According to r²SCAN+rVV10, Cs2S3 in Cmc21 has a crystallographic density D$_{x}$ of 3.60 g/cm^3, an E$_{compound}$ − E$_{competing}$ phases of -38 meV per atom and a cohesive energy of 3.18 eV/atom. As measured, it has a density of 3.47 g/cm³. At the DFT (r2SCAN) level, HgKNa$_{3}$Te$_{3}$ in Pmm2 shows an enthalpy of formation of -0.9 eV/atom.